V3B2 (P4/mbm), (100) surface, 11.4 Å film by r²SCAN → surface energy σ 4.16 J/m²
WMoSe3Te (Pmn21) by PBE+D3(BJ) → volume 20.8 A^3/atom
(010) ordered Hf0.5Zr0.5O2 surface (Pc), t_film = 5.0 Å by HSE06@PBE → calculated energy band gap 5.19 eV
MoReS4 (C2/m) by PBE+D3(BJ) → DOS within ~0.4 eV of EF 0.414 states/eV per atom
Li2O (Fm-3m), (111) surface, 10.5 Å film by SevenNet-0 (machine-learned potential) → surface energy σ 0.48 J/m²
(10-10) MgLiP surface (P-62m), t_film = 22.7 Å by GGA-PBE → surface energy σ 0.87 J/m²
(010) CoNiAl2 surface (Pmc21), t_film = 4.9 Å by GGA-PBEsol → DOS within ~0.2 eV of EF 0.474 states/eV per atom
ordered Sb2Se1.5Te1.5 (Cm) by SevenNet-l3i5+D3(BJ) (machine-learned potential) → volume 28.8 A^3/atom
(110) rock-salt zirconium monocarbide surface, t_film = 11.6 Å by LDA → work function Φ 3.79 eV; vs experimental value: ZrC (Fm-3m): work function = 3.8 eV
TaNbW2S7O (Cm) by GGA-PBEsol → DOS within ~0.4 eV of EF 0.375 states/eV per atom
YNbO4 (P2/c), (001) surface, 8.0 Å film by GGA-PBE → electron affinity χ 3.61 eV
(110) B1 aluminum nitride surface, t_film = 4.3 Å by LDA → work function Φ 4.53 eV; vs experimental value: AlN (P63mc): work function = 4.7 eV
ordered W0.5Mo0.5N (Pmm2), neutral nitrogen vacancy (next to 4 Mo and 2 W), 32-atom cell, μi = μi(pure element) by PET-MAD-S 1.6 (machine-learned potential) → formation energy 0.86 eV
ordered In0.8Ga0.2P0.4Sb0.6 (Cm) by LDA → ω_max(Γ) of the simulation cell 324.0 1/cm, ΔE_mix vs. Imm2 In5P2Sb3 and Imm2 Ga5P2Sb3 18.04 meV per atom
IrO2 (P42/mnm) by GGA-PBE (remark: doubtful: it includes the strain energy of another functional's geometry) → formation enthalpy -0.78 eV/atom; vs experimental value: formation enthalpy = -58 kcal/mol (298 K)
ordered CsMg0.5Cd0.5Br3 (P-3m1) by GGA-PBEsol → relative permittivity εr (electronic contribution, averaged over directions) 3.390, long-wavelength index of refraction (isotropic average) 1.841, refractive index difference ne − no 0.031